{"compound": "α-AlF₃(01-12) at the hexacoordinated surface site", "system": "reaction AlBr2* + F* + HBr(g) → AlBr3* + HF(g) at a top Al atom (originally bonded to 6 F), cell area 1.92 nm²", "method": "ωB97M-V//r²SCAN+rVV10", "remark": "not checked against measurements; a state may be metastable", "ΔE_rxn for the ligand-uptake step [eV]": 1.75}
{"compound": "fluorinated monoclinic ZrO2(-111), with 18.0 F per nm²", "system": "reaction Zr(NH2)* + F* + NH3(g) → Zr(NH2)2* + HF(g) at a top Zr atom (originally bonded to 6 F; already out on the surface, 6.4 Å from its lattice site), in a rebuilt form of the surface, 1.33 nm² cell", "method": "RPBE//r²SCAN+rVV10", "remark": "not checked against measurements; a state may be metastable; includes a rearrangement of the surface; the surface has many rebuilt forms, and lower ones may exist; the surface is metastable, as it has a lower form", "ΔE_rxn for the ligand-uptake step [eV]": 0.93}
{"compound": "CaF₂(111)", "system": "reaction Ca(C2H5)* + F* + Zn(C2H5)2(g) → Ca(C2H5)2* + ZnF(C2H5)(g) at a top Ca atom (originally bonded to 7 F), cell area 1.52 nm²", "method": "HSE06-D3(BJ)//r²SCAN+rVV10", "remark": "not checked against measurements", "ΔE_rxn for the ligand-uptake step [eV]": 1.97}
{"compound": "amorphous ZrF₄ (a-ZrF₄)", "system": "reaction Zr(NMe2)3* + F* + Ga(NMe2)3(g) → Zr(NMe2)4* + GaF(NMe2)2(g) at a top Zr atom (originally bonded to 6 F), cell area 1.39 nm²", "method": "rev-vdW-DF2//r²SCAN+rVV10", "remark": "not checked against measurements; a state may be metastable; one site of one small amorphous model", "ΔE_rxn for the ligand-uptake step [eV]": 1.31}
{"compound": "CdF2(111)", "system": "reaction Cd* + F* + HI(g) → CdI* + HF(g) at a top Cd atom (originally bonded to 7 F), 1.50 nm² cell", "method": "ωB97M-V//r²SCAN+rVV10", "remark": "not checked against measurements", "ΔE_rxn for the ligand-uptake step [eV]": -1.19}
{"compound": "GaN(0001):F (3 F per 4 top Ga)", "system": "reaction Ga* + F* + Zn(C2H5)2(g) → Ga(C2H5)* + ZnF(C2H5)(g) at a top Ga atom (originally bonded to 3 N and 3 F), cell area 1.40 nm²", "method": "ωB97M-V//r²SCAN+rVV10", "remark": "not checked against measurements; the polar slab has an unscreened field", "ΔE_rxn for the ligand-uptake step [eV]": -0.53}
{"compound": "β-ZrF4(100) with one added ZrF4 unit", "system": "reaction Zr(OCH3)* + F* + Si(CH3)3(OCH3)(g) → Zr(OCH3)2* + SiF(CH3)3(g) at the added Zr atom (originally bonded to 6 F), 1.54 nm² cell", "method": "rev-vdW-DF2//r²SCAN+rVV10", "remark": "not checked against measurements; a state may be metastable", "ΔE_rxn for the ligand-uptake step [eV]": -0.42}
{"compound": "GaF₃(01-12) with a single GaF₃ unit added", "system": "reaction Ga(OCH3)* + F* + CH3OH(g) → Ga(OCH3)2* + HF(g) at the added Ga atom (originally bonded to 6 F), cell area 2.01 nm²", "method": "r²SCAN+rVV10", "remark": "not checked against measurements; a state may be metastable", "ΔE_rxn for the ligand-uptake step [eV]": -0.18}
{"compound": "fivefold-coordinated site on FeF₃(01-12)", "system": "reaction Fe* + F* + HCl(g) → FeCl* + HF(g) at a top Fe atom (originally bonded to 5 F), cell area 1.33 nm²", "method": "ωB97M-V//r²SCAN+rVV10", "remark": "not checked against measurements; a state may be metastable", "ΔE_rxn for the ligand-uptake step [eV]": -0.09}
{"compound": "rutile-structured SnO₂(110) after surface fluorination to 9.3 F/nm²", "system": "reaction Sn(CH3)2* + F* + CH4(g) → Sn(CH3)3* + HF(g) at a top Sn atom (originally bonded to 5 O and 1 F), cell area 1.29 nm²", "method": "RPBE//r²SCAN+rVV10", "remark": "not checked against measurements; a state may be metastable; sensitive to the slab's thickness", "ΔE_rxn for the ligand-uptake step [eV]": 1.02}
{"compound": "FeCl₂(10-14)", "system": "reaction Fe* + Cl* + HI(g) → FeI* + HCl(g) at a top Fe atom (originally bonded to 5 Cl), cell area 1.50 nm²", "method": "HSE06-D3(BJ)//r²SCAN+rVV10", "remark": "not checked against measurements", "ΔE_rxn for the ligand-uptake step [eV]": -0.16}
{"compound": "SnF4(001)", "system": "reaction Sn(C2H5)3* + F* + C2H6(g) → Sn(C2H5)4* + HF(g) at a top Sn atom (originally bonded to 6 F), 1.65 nm² cell", "method": "rev-vdW-DF2//r²SCAN+rVV10", "remark": "not checked against measurements; a ligand is more a radical than an anion; a state is an ion pair, not a neutral adsorbed molecule; a state may be metastable; its electronic state is in doubt", "ΔE_rxn for the ligand-uptake step [eV]": 2.30}